With LC-ωPBE-D3(BJ)/SMD//B3LYP-D4, we obtain for the aqueous oxidation of the Si-Si bond of SiH(OH)-SiH2 in the ring SiH(OH)(SiH2)3 (a cluster model of amorphous silicon) by HO2⁻ (stepwise oxidation mechanism, 3 additional explicit waters, etchant concentration 1 mol/L) (remark: this method missed its lab check; the change with temperature is unreliable) a log10 of the per-bond transition state theory rate in s⁻¹ at 80 °C in 1 M etchant of 5.6.
Calculations on Y–O bond cleavage in Y(OH)F(H2O)-OY(OH)2(H2O) (a cluster model of Y2O3) by F⁻ in aqueous solution (3 additional explicit water molecules, 1 M etchant, pathway in which the metal first binds the incoming group) with ωB97M-V/C-PCM//B3LYP-D4 (remark: this method missed its lab check; the change with temperature is unreliable; rough, as its top isn't a saddle; the metal has fewer neighbors than in many solids, so may react far more easily than its film; the metal may hold too few waters; ωB97M-V's barriers on metals are below measured ones; forms with a further bridge, which can be much lower, were left out) yield a log10 of the per-bond transition state theory rate in s⁻¹ at 80 °C in 1 M etchant of 5.8.
Calculations on Si–Ge bond cleavage in SiH2(GeH3)-GeH3 (a cluster model of SiGe) by OH⁻ in aqueous solution (explicit solvation by 2 further H2O, 1 mol dm⁻³ etchant, by an associative mechanism) with ωB97M-V/C-PCM//B3LYP-D4 (remark: this method missed its lab check; the change with temperature is unreliable; ωB97M-V's barriers for Ge and SiGe are far above those from measured etch rates) yield a log10 of the per-bond transition state theory rate in s⁻¹ at 80 °C in 1 M etchant of 6.5.
Calculations on the aqueous cleavage of the Al-O bond of [Al(OH)3-OSi(OH)3]⁻ (a cluster model of a silicate of Al) by H2O2 (keeping its O-O bond) (3 additional explicit water molecules, 1 M etchant, pathway in which the metal first binds the incoming group) with ωB97M-V/C-PCM//B3LYP-D4 (remark: this method missed its lab check; the change with temperature is unreliable; the metal has fewer neighbors than in many solids, so may react far more easily than its film; the metal may hold too few waters; ωB97M-V's barriers on metals are below measured ones; forms with a further bridge, which can be much lower, were left out) yield a log10 of the per-bond transition state theory rate in s⁻¹ at 80 °C in 1 M etchant of 1.7.
With r2SCAN-D4/SMD//B3LYP-D4, we obtain for the aqueous cleavage of the Si-O bond of Si(CH3)2(OH)-OSiH3 (a cluster model of a low-k organosilicate) by OH⁻ with N(CH3)4⁺ (3 further explicit waters, etchant at 1 mol/L, its parts already together, associative path) (remark: this method missed its lab check; the change with temperature is unreliable) a log10 of the Eyring rate constant per bond (s⁻¹) at 80 °C and 1 M preassociated etchant of 3.1.
With ωB97M-V/C-PCM//B3LYP-D4, we obtain for the aqueous oxidation of the Ge-Si bond of GeH(OH)2-SiH3 (a cluster model of SiGe) by ClO⁻ (3 further explicit waters, etchant at 1 mol/L, multistep oxidation) (remark: this method missed its lab check; the change with temperature is unreliable; only the oxidant's O transfer was searched, and its Cl transfer may be much faster; ωB97M-V's barriers for Ge and SiGe are far above those from measured etch rates) a log10 of the per-bond transition state theory rate in s⁻¹ at 80 °C in 1 M etchant of 5.0.
Calculations on SiF3-H Si-H oxidation by H2O2 with NH3, aqueous (nonconcerted oxidation, 3 additional explicit H₂O, 1 M preformed etchant complex) with DLPNO-CCSD(T)/CBS//B3LYP-D4 plus ωB97M-V/SMD solvation (remark: this method missed its lab check; the change with temperature is unreliable) yield a log10 of the Eyring rate constant per bond (s⁻¹) at 80 °C and 1 M preassociated etchant of 1.1.
Calculations on the aqueous cleavage of the Ge-O bond of GeF3-OSi(OH)3 (a cluster model of a silicate of Ge) by OH⁻ (3 further explicit waters, etchant at 1 mol/L, associative path) with ωB97M-V/C-PCM//B3LYP-D4 (remark: this method missed its lab check; the change with temperature is unreliable) yield a log10 of the per-bond transition state theory rate in s⁻¹ at 80 °C in 1 M etchant of 5.9.
With DLPNO-CCSD(T)/CBS//B3LYP-D4 plus ωB97M-V/SMD solvation, we obtain for Si(OH)3–CH3 + H3O⁺(aq) (Si–C acid hydrolysis, low-k OSG cluster model) (1 further explicit water, etchant at 1 mol/L, dissociative path) (remark: this method missed its lab check; the change with temperature is unreliable; with so few waters the barrier may be far off) a log10 of the per-bond transition state theory rate in s⁻¹ at 80 °C in 1 M etchant of -12.7 and a log10 of the per-bond transition state theory rate in s⁻¹ at 160 °C in 1 M etchant of -9.3.
Calculations on Si-H cleavage by HF2⁻(aq) in Si(SiH3)3-H (cluster model for Si) (1 additional explicit water molecule(s), etchant 1 mol/L, associative pathway) with DLPNO-CCSD(T)/CBS//B3LYP-D4 plus ωB97M-V/SMD solvation (remark: this method missed its lab check; the change with temperature is unreliable; rough, as its top isn't a saddle; with so few waters the barrier may be far off) yield a log10 of the per-bond transition state theory rate in s⁻¹ at 80 °C in 1 M etchant of -3.4.
Calculations on the aqueous cleavage of the Si-O bond of Si(CH3)(OH)2-OSiH3 (a cluster model of a low-k organosilicate) by F⁻ (6 further explicit waters, etchant at 1 mol/L, associative path) with ωB97M-V/C-PCM//B3LYP-D4 (remark: this method missed its lab check; the change with temperature is unreliable) yield a log10 of the per-bond transition state theory rate in s⁻¹ at 80 °C in 1 M etchant of 3.1.
Calculations on the aqueous cleavage of the Ga-As bond of Ga(OH)2(H2O)-AsH2 (a cluster model of GaAs) by HF (1 further explicit water, etchant at 1 mol/L, a path on which the metal first binds the new group) with r2SCAN-D4/SMD//B3LYP-D4 (remark: this method missed its lab check; the change with temperature is unreliable; the metal has fewer neighbors than in many solids, so may react far more easily than its film; the metal may hold too few waters; ωB97M-V's barriers on metals are below measured ones) yield a log10 of the per-bond transition state theory rate in s⁻¹ at 80 °C in 1 M etchant of 3.5.
Calculations on oxidation by aqueous HO2⁻ of the Ge–Ge bond in germanium modeled as a Ge(GeH3)(OH)F–GeH3 cluster (stepwise oxidation mechanism, 3 additional explicit waters, etchant concentration 1 mol/L) with PBE0-D3(BJ)/SMD//B3LYP-D4 (remark: this method missed its lab check; the change with temperature is unreliable; ωB97M-V's barriers for Ge and SiGe are far above those from measured etch rates) yield a log10 of the per-bond transition state theory rate in s⁻¹ at 80 °C in 1 M etchant of 4.5.
With ωB97M-V/C-PCM//B3LYP-D4, we obtain for the aqueous cleavage of the In-O bond of In(OH)2(H2O)-OSn(OH)3 (a cluster model of an oxide of In, Ga, Zn or Sn, such as IGZO or ITO) by HF with H3O⁺ (3 extra explicit H2O, [preassociated etchant] = 1 M, via initial coordination of the entering group to the metal) (remark: this method missed its lab check; the change with temperature is unreliable; the metal has fewer neighbors than in many solids, so may react far more easily than its film; the metal may hold too few waters; ωB97M-V's barriers on metals are below measured ones; forms with a further bridge, which can be much lower, were left out) a log10 of the Eyring rate constant per bond (s⁻¹) at 80 °C and 1 M preassociated etchant of 6.8.
With LC-ωPBE-D3(BJ)/SMD//B3LYP-D4, we obtain for the aqueous oxidation of the Ge-Si bond of Ge(OH)2F-SiH3 (a cluster model of SiGe) by peracetic acid (3 further explicit waters, etchant at 1 mol/L, multistep oxidation) (remark: this method missed its lab check; ωB97M-V's barriers for Ge and SiGe are far above those from measured etch rates) a log10 of the per-bond transition state theory rate in s⁻¹ at 25 °C in 1 M etchant of -0.7.
With r2SCAN-D4/SMD//B3LYP-D4, we obtain for the aqueous cleavage of the Zr-O bond of Zr(OH)F2-OZr(OH)3 (a cluster model of ZrO2) by H2O2 (keeping its O-O bond) (3 further explicit waters, etchant at 1 mol/L, a path on which the metal first binds the new group) (remark: this method missed its lab check; the change with temperature is unreliable; the metal has fewer neighbors than in many solids, so may react far more easily than its film; the metal may hold too few waters; ωB97M-V's barriers on metals are below measured ones; forms with a further bridge, which can be much lower, were left out) a log10 of the per-bond transition state theory rate in s⁻¹ at 80 °C in 1 M etchant of 4.2.